PBE0-D3(BJ)/SMD//B3LYP-D4 with 12 explicit outer waters predicts that the aqueous equilibrium [WO2(C3H2O4)(OH)2]²⁻ + C3H4O4 ⇌ [WO2(C3H2O4)2]²⁻ + 2 H2O (ligand, in any protonation state: malonate) (remark: not checked against measurements, and ωB97M-V/SMD's mean absolute error on binding constants is 2.5 log units) has a log10 equilibrium constant (25 °C) of 1.3. LC-ωPBE-D3(BJ)/SMD//B3LYP-D4 with no outer waters predicts that the exchange equilibrium [TiO(OH)4]^2- + C6H6O <=> [TiO(C6H5O)(OH)3]^2- + H2O in aqueous medium (ligand, in any protonation state: phenolate) (remark: not checked against measurements, and ωB97M-V/SMD's mean absolute error on binding constants is 9.3 log units) has a log10 equilibrium constant (25 °C) of 2.9.